{"formula": "reduced-density amorphous InGaZnO4 (ρ = 5.53 g cm⁻³)", "case": "Zn atom (bonded to 5 O at 1.94 to 2.49 Å), quenched sample no. 6, free of defects", "xc": "r²SCAN", "remark": "such values missed their lab check; a learned potential made the glass", "⁶⁷Zn quadrupole coupling constant (C_Q) [MHz]": -17.7, "quadrupolar asymmetry parameter ηQ": 0.62}
{"formula": "amorphous oxide of Ga and Zn in the atomic ratio 1:2", "case": "Zn atom (bonded to 4 O at 1.91 to 2.18 Å), quenched sample no. 1, free of defects", "xc": "r²SCAN", "remark": "such values missed their lab check; a learned potential made the glass", "⁶⁷Zn quadrupole coupling constant (C_Q) [MHz]": 25.4, "quadrupolar asymmetry parameter ηQ": 0.51}
{"formula": "amorphous InGaZnO_x (In/Ga/Zn molar ratio 2/1/2)", "case": "Zn atom (bonded to 4 O; 3.46 Å from the defect) at interstitial H (charge -1; as H on metal; nearest metals Zn at 1.6 Å, In at 2.0 Å, Zn at 2.8 Å, Zn at 3.5 Å and Zn at 3.6 Å)", "xc": "LAK on r²SCAN geometries", "remark": "such values missed their lab check; a learned potential made the glass; usually not the lowest form at this charge", "⁶⁷Zn quadrupole coupling constant (C_Q) [MHz]": 19.9}
{"formula": "amorphous oxide of In and Zn in the atomic ratio 1:3", "case": "Zn atom (bonded to 4 O at 1.96 to 2.03 Å) (the lower in coupling of 2 such), quenched sample no. 4, free of defects", "xc": "LAK on r²SCAN geometries", "remark": "such values missed their lab check; a learned potential made the glass", "⁶⁷Zn quadrupole coupling constant (C_Q) [MHz]": 9.3}
{"formula": "amorphous InGaZnO_x (In/Ga/Zn molar ratio 1/1/4)", "case": "Zn atom (bonded to 4 O; 3.87 Å from the defect) at interstitial H (charge -1; as a hydroxyl; nearest metals Zn at 2.2 Å, Zn at 2.7 Å, In at 2.7 Å, Zn at 2.7 Å and Zn at 2.8 Å)", "xc": "r²SCAN", "remark": "such values missed their lab check; a learned potential made the glass; it may ionize in a larger cell; metals trap two of the electrons, and in HSE06 such forms are almost never as stable as charge +1", "⁶⁷Zn quadrupole coupling constant (C_Q) [MHz]": 21.5, "quadrupolar asymmetry parameter ηQ": 0.80}
{"formula": "amorphous InGaZnO_x (In/Ga/Zn molar ratio 2/1/1)", "case": "Zn atom (with a share of the trapped electrons; neighbours O at 2.00, 2.00 and 2.02 Å; nearest metal In at 2.85 Å; 1.43 Å from the defect) at an O vacancy (charge 0; the missing O was bonded to 2 In, 1 Ga and 1 Zn; nearest metals Zn at 1.4 Å, In at 2.3 Å, In at 2.4 Å, Ga at 2.4 Å and Zn at 3.5 Å)", "xc": "HSE06 on r²SCAN geometries", "remark": "such values missed their lab check; a learned potential made the glass; it may ionize in a larger cell; the sign means little, as η is near 1", "⁶⁷Zn quadrupole coupling constant (C_Q) [MHz]": -16.2, "quadrupolar asymmetry parameter ηQ": 0.90}
{"formula": "amorphous In-Ga-Zn oxide (In:Ga:Zn = 4:2:3)", "case": "Zn atom (bonded to 4 O; 3.99 Å from the defect) at an O vacancy (charge 0; the missing O was bonded to 1 In, 1 Ga and 1 Zn; nearest metals Ga at 1.6 Å, Zn at 1.7 Å, In at 2.3 Å, In at 3.0 Å and Zn at 3.1 Å)", "xc": "LAK on r²SCAN geometries", "remark": "such values missed their lab check; a learned potential made the glass", "⁶⁷Zn quadrupole coupling constant (C_Q) [MHz]": 15.9}
{"formula": "amorphous oxide of In and Zn in the atomic ratio 1:5", "case": "Zn atom (bonded to 4 O; 2.46 Å from the defect) at interstitial H (charge -1; as a hydroxyl; nearest metals In at 2.3 Å, Zn at 2.4 Å, Zn at 2.5 Å, Zn at 2.5 Å and Zn at 2.6 Å)", "xc": "r²SCAN", "remark": "such values missed their lab check; a learned potential made the glass; metals trap two of the electrons, and in HSE06 such forms are almost never as stable as charge +1", "⁶⁷Zn quadrupole coupling constant (C_Q) [MHz]": -20.7, "quadrupolar asymmetry parameter ηQ": 0.82}
{"formula": "amorphous InGaZnO_x (In/Ga/Zn molar ratio 1/3/2)", "case": "Zn atom (bonded to 4 O; 3.73 Å from the defect) at an O vacancy holding one H (charge -1; as H on metal; the missing O was bonded to 2 Ga and 1 Zn; nearest metals Zn at 1.2 Å, Ga at 1.8 Å, Ga at 2.2 Å, Zn at 3.1 Å and Zn at 3.6 Å)", "xc": "LAK on r²SCAN geometries", "remark": "such values missed their lab check; a learned potential made the glass; metals trap two of the electrons, and in HSE06 such forms are almost never as stable as charge +1; includes a lasting rearrangement of the glass; the sign means little, as η is near 1", "⁶⁷Zn quadrupole coupling constant (C_Q) [MHz]": -22.7}
{"formula": "amorphous In-Ga-Zn oxide (In:Ga:Zn = 1:1:2)", "case": "Zn atom (bonded to 4 O; 3.67 Å from the defect) at an O vacancy (charge 0; the missing O was bonded to 1 In and 3 Zn; nearest metals In at 1.6 Å, Zn at 1.8 Å, Zn at 2.3 Å, Zn at 2.4 Å and Ga at 3.6 Å)", "xc": "r²SCAN", "remark": "such values missed their lab check; a learned potential made the glass", "⁶⁷Zn quadrupole coupling constant (C_Q) [MHz]": -18.9, "quadrupolar asymmetry parameter ηQ": 0.52}
{"formula": "amorphous In-Zn oxide (In:Zn = 1:1)", "case": "Zn atom (bonded to 4 O; to 5 O without the defect; 2.57 Å from the defect) at an O vacancy (charge 0; the missing O was bonded to 2 In and 3 Zn; nearest metals Zn at 1.7 Å, In at 2.0 Å, Zn at 2.2 Å, Zn at 2.6 Å and In at 2.6 Å)", "xc": "HSE06 on r²SCAN geometries", "remark": "such values missed their lab check; a learned potential made the glass; the sign means little, as η is near 1", "⁶⁷Zn quadrupole coupling constant (C_Q) [MHz]": 28.0}
{"formula": "amorphous InGaZnO_x (In/Ga/Zn molar ratio 1/3/6)", "case": "Zn atom (bonded to 5 O; 3.31 Å from the defect) at interstitial H (charge -1; as a hydroxyl; nearest metals Zn at 2.4 Å, Zn at 2.5 Å, Ga at 2.8 Å, Ga at 2.9 Å and Zn at 2.9 Å)", "xc": "r²SCAN", "remark": "such values missed their lab check; a learned potential made the glass; it may ionize in a larger cell; metals trap two of the electrons, and in HSE06 such forms are almost never as stable as charge +1", "⁶⁷Zn quadrupole coupling constant (C_Q) [MHz]": -16.3, "quadrupolar asymmetry parameter ηQ": 0.42}